formula & symmetry & theory & average volume per atom [A^3/atom] \\
\hline
tetragonal ordered Ga$_{0.5}$Al$_{0.5}$P & P$\bar{4}$m2, #115 & GFN1-xTB (tight binding) & 22 \\